Calculated properties

Task: estimate the r2SCAN+rVV10 result for SNF (P-421c).
Answer: volume per atom 14.1 Å^3/atom